{"compound": "CdZn3Te4", "space_group": "Cm", "system": "(010) surface, 10.9 Å film", "method": "HISS+SOC", "calculated band gap [eV]": 2.53}